## oxygen on a monolayer of Co on Rh(111) at -4% strain
r2SCAN (our DFT code, free layers: 2, k points: 12, layers: 6) results
O adsorption energy at 1/4 ML: -2.88 eV

## As substituting for Si in atomic layer 1 of the interface between amorphous Mo₀.₃₃Si₀.₆₇ and Si (site 2, coordinated by 2 Mo and 3 Si, sample 1)
DFT-r2SCAN results
volume added by the dopant: 4.14 Å³
energy left once the dopant is taken out: -4e-05 eV
volume change left once the dopant is taken out, in size: 0.33 Å³

## Σ5(310) grain boundary in Mo with a vacancy at the tight site
r2SCAN (our DFT code, on a learned potential's structure, grain ang: 20, mesh ang: 45, relaxed ang: 14) results
segregation energy per defect: -3.10 eV
boundary energy: 1.84 J/m²

## As_Si in the film at the a-Ti₀.₅₀Si₀.₅₀/Si interface (sample 10, site 1, neighbors: 1 Ti, 3 Si)
DFT-r2SCAN results
volume added by the dopant: -2.55 Å³
energy left once the dopant is taken out: 0.00088 eV
volume change left once the dopant is taken out, in size: 0.047 Å³

## Ru (112̄3) grain boundary (structure 2) with vacancies at both the loose and tight sites
PET-MAD (a learned potential, grain ang: 16, relaxed ang: 11) results
segregation energy per defect: -1.09 eV
boundary energy: 3.136 J/m²
excess volume: 0.642 Å

## P substituting for Si in plane 5 (site 1, 4 Si neighbors) at the a-Ti₀.₃₃Si₀.₆₇/Si interface, sample 1
HSE06 (VASP, unrelaxed, k points: 2) results
segregation energy from the bulk: -0.47 eV
shift of the electron barrier: -1.171 eV

## Sn substituting for Si in atomic layer 1 of the interface between amorphous Hf₀.₅₀Si₀.₅₀ and Si (site 2, coordinated by 3 Hf and 3 Si, sample 3)
r2SCAN (VASP, unrelaxed, k points: 4, spin orbit: False) results
segregation energy from the bulk: 0.29 eV
shift of the electron barrier: -0.013 eV

## insertion reaction of SiHF with the H₃Si–SiH₃ σ bond
CCSD(T) at the basis limit results
insertion barrier: 29.22 kJ/mol
reaction energy: -179.28 kJ/mol
singlet-triplet gap of the attacker: 167.30 kJ/mol

## O* on strained Ni(111) (ε = -2.5%)
r2SCAN (our DFT code, four layers) results
O adsorption energy from 1/2 to 1 ML: 0.39 eV

## Si(110)/SiO₂ interface structure D with S moving along Si³⁺-O-Si³⁺ (across site 13, θ(Si-O-Si) = 137°)
HSE06 (VASP, on a learned potential's structure, cutoff ev: 650, fock grid: Normal, mesh: 3) results
formation energy relative to the atom in crystalline Si: 1.23 eV

## O* on strained W(110) (ε = -3%)
BEEF-vdW (VASP, free layers: 2, k points: 12, layers: 4) results
O adsorption energy at 1/4 ML: -3.86 eV

## As hopping along Si³⁺-O-Si⁴⁺ at a Si(110)/SiO2 interface, model A (across 6: Si-O-Si 131°)
HSE06 (VASP, on relaxed structures, arrangements: 3, test path: True) results
migration barrier: 0.76 eV